r²SCAN+rVV10 gives tricarbonyl(trimethylenemethane)ruthenium adsorbed on a full inhibitor layer of acetic acid (bound by AcOH + OH* → C2H3O2* + H2O; 3.4 per nm²), less one molecule per cell, on a-WO3 with 4.1 OH/nm² (W native oxide model) (lateral cell area: 1.46 nm²) (remark: one patch of a glass that a learned potential made) a closest H···O contact, H of the molecule to O of an inhibitor of 2.36 Å, a h(Ru) of the precursor above the uppermost heavy atom of the unperturbed layer of 1.0 Å and a q_Bader of the adsorbed molecule of 0.02 e. r²SCAN+rVV10 predicts that tetrakis(dimethylamido)zirconium adsorbed on a full inhibitor layer of acetic acid (bound by AcOH → C2H3O2* + ½ H2; 7.4 per nm²) on bare W(110) (1.48 nm² cell) has a closest H···O contact, H of the molecule to O of an inhibitor of 2.39 Å, a h(Zr) of the precursor above the uppermost heavy atom of the unperturbed layer of 4.4 Å and a q_Bader of the adsorbed molecule of 0.01 e. r²SCAN+rVV10 gives bis(2,4-dimethylpentadienyl)ruthenium adsorbed on a full inhibitor layer of acetylacetone (enol) (bound by Hacac → C5H7O2* + ½ H2; 2.5 per nm²) on clean (0001) surface of ruthenium (lateral cell area: 1.57 nm²) a closest H···O contact, H of the molecule to O of an inhibitor of 2.52 Å, a h(Ru) of the precursor above the uppermost heavy atom of the unperturbed layer of 0.9 Å and a q_Bader of the adsorbed molecule of 0.01 e. r²SCAN+rVV10 predicts that tetrakis(dimethylamido)molybdenum adsorbed on a full inhibitor layer of acetic acid (bound by AcOH + NH2* → C2H3O2* + NH3; 4.3 per nm²) on a-Si3N4 with an areal density of 4.3 per nm² for NH2 and 4.3 per nm² for NH (lateral cell area: 1.16 nm²) (remark: one patch of a glass that a learned potential made; the slab has a lower form) has a closest H···O contact, H of the molecule to O of an inhibitor of 2.46 Å, a h(Mo) of the precursor above the uppermost heavy atom of the unperturbed layer of 2.4 Å and a q_Bader of the adsorbed molecule of 0.02 e. r²SCAN+rVV10 predicts that bis(cyclopentadienyl)ruthenium adsorbed on a full inhibitor layer of butylphosphonic acid (bound by BuPO3H2 + OH* → PC4H10O3* + H2O; 3.4 per nm²), less one molecule per cell, on amorphous SiO2 with 4.1 OH/nm² (lateral cell area: 1.45 nm²) (remark: one patch of a glass that a learned potential made; the slab has a lower form) has a closest H···O contact, H of the molecule to O of an inhibitor of 2.22 Å, a h(Ru) of the precursor above the uppermost heavy atom of the unperturbed layer of -2.0 Å and a q_Bader of the adsorbed molecule of 0.02 e. r²SCAN+rVV10 predicts that tricarbonyl(trimethylenemethane)ruthenium adsorbed on a full inhibitor layer of butylphosphonic acid (bound by BuPO3H2 + OH* → PC4H10O3* + H2O; 3.3 per nm²) on amorphous HfO2 with 6.7 OH per nm² (1.19 nm² cell) (remark: one patch of a glass that a learned potential made) has a closest H···O contact, H of the molecule to O of an inhibitor of 2.35 Å, a h(Ru) of the precursor above the uppermost heavy atom of the unperturbed layer of 1.9 Å and a q_Bader of the adsorbed molecule of 0.00 e. r²SCAN+rVV10 predicts that bis(cyclopentadienyl)dihydridomolybdenum adsorbed on a full inhibitor layer of acetylacetone (enol) (bound by Hacac → C5H7O2* + ½ H2; 3.3 per nm²), less one molecule per cell, on clean (110) surface of molybdenum (lateral cell area: 1.54 nm²) has a closest H···O contact, H of the molecule to O of an inhibitor of 2.37 Å, a h(Mo) of the precursor above the uppermost heavy atom of the unperturbed layer of 2.7 Å and a q_Bader of the adsorbed molecule of -0.02 e. r²SCAN+rVV10 predicts that tetrakis(dimethylamido)hafnium adsorbed on a full inhibitor layer of butylphosphonic acid (bound by BuPO3H2 → PC4H10O3* + H*; 3.8 per nm²), less one molecule per cell, on bare TiSi2 (C54) (001) (lateral cell area: 1.57 nm²) (remark: the slab has a lower form) has a closest H···O contact, H of the molecule to O of an inhibitor of 2.31 Å, a h(Hf) of the precursor above the uppermost heavy atom of the unperturbed layer of -0.6 Å and a q_Bader of the adsorbed molecule of 0.02 e.